Ti2V2Co (space group I4/mmm) by r2SCAN meta-GGA => B$_{0}$ 158 GPa
ordered K$_{0.5}$Li$_{0.5}$F (space group #15) by r²SCAN+rVV10 => B$_{0}$ 38 GPa
Sc6Se2S (space group P-31m) by r²SCAN+rVV10 => B$_{0}$ 75 GPa
CaZn(CO3)2 (space group R-3) by r²SCAN+rVV10 => B$_{0}$ 110 GPa
NdFe2Ge2 (space group I4/mmm, no. 139) by r2SCAN meta-GGA => B$_{0}$ 107 GPa
Au2TiAl (space group Fm-3m) by r²SCAN+rVV10 => B$_{0}$ 162 GPa
MnNa$_{3}$O$_{4}$ (space group #31) by r²SCAN+U => B$_{0}$ 51 GPa
NiFe$_{3}$P$_{2}$ (space group #26) by r2SCAN meta-GGA => B$_{0}$ 215 GPa